Simulation summary

Crystal, Space group, System, Functional, Remark, Energy of formation [eV]
IrLaCa2Sr, "P4/mmm, tetragonal", "neutral missing Ca atom (VCa) (site 2 of 2), 30-atom cell, from the pure elements", vdW-DF, doubtful: it includes the strain energy of another functional's geometry, 1.3